formula  space group  theory  longitudinal wave speed c_L in a polycrystal [km s⁻¹]  aggregate shear-wave velocity V_S [km s⁻¹]  θ_D from elastic constants [K]
SmRh  Pm-3m  PET-OMat-S (machine-learned potential)  3.749  1.748  210.9